Computed values

At the PET-OMat-S (machine-learned potential) level, Y-site Lu (LuY) (next to 3 As, 2 Bi and 1 Se) in Y4BiAs2Se in P2/m, monoclinic (sublattice concentration 1/16) shows a substitutional energy of 0.28 eV.

According to PET-OMat-S (machine-learned potential), Mn-site Cr (CrMn) in MnFeSn4 in I422, tetragonal (sublattice concentration 1/4) has a substitutional energy of 0.49 eV.

At the DFT-PBEsol level, Ca-site Zr (ZrCa) (12-fold site) in Ca3Zn2Ga9 in C2/m, monoclinic (sublattice concentration 1/6) shows a substitutional energy of 0.54 eV.

At the DFT-PBEsol level, In-site Ga (GaIn) in Np2Ni2In in P4/mbm, tetragonal (sublattice concentration 1/6) (remark: not the ground state) shows a substitutional energy of -0.52 eV.